First-principles data

Formula & Case & Method & Remark & Result \\
\hline
freestanding (001)-oriented tetragonal Hf$_{0.5}$Zr$_{0.5}$O$_2$ (P42/nmc) thin film with a thickness of 2 cation layers & indices defined for lattice constants 3.6, 3.6, 5.2 Å, hafnium and zirconium occupying alternate planes, double-sided adsorption with 2 H$_2$O per side in a 26 Å² cell & r²SCAN+rVV10 & not checked against measurements; it may have no barrier to the lower form; sensitive to the arrangement of H; only metastable & (d_1,2 − d$_{bulk}$)/d$_{bulk}$ for cation planes numbered from the face with higher E$_{vac}$ -1.7 % \\
a free-standing (111) film of 5 cation layers cut from monoclinic (P21/c) ZrO2 & at -3% biaxial strain, bare & r²SCAN+rVV10 & this method missed its lab check & deviation of the cation interplanar spacing d_1,2 from its bulk value (planes indexed from the surface, averaged over the two film surfaces) 0.1 %; deviation of the cation interplanar spacing d_2,3 from its bulk value (planes indexed from the surface, averaged over the two film surfaces) 1.2 % \\
antipolar Pbca HfO$_2$ (010) slab in vacuum (6 cation layers) & top and bottom surfaces each with 2 HF added per 50 Å², Miller indices of the 10.0 × 5.2 × 5.0 Å cell & r²SCAN+rVV10 & not checked against measurements & deviation of the cation interplanar spacing d_1,2 from its bulk value (planes indexed from the surface, averaged over the two film surfaces) -1.1 %; deviation of the cation interplanar spacing d_2,3 from its bulk value (planes indexed from the surface, averaged over the two film surfaces) 0.4 %; deviation of the cation interplanar spacing d_3,4 from its bulk value (planes indexed from the surface, averaged over the two film surfaces) -0.2 % \\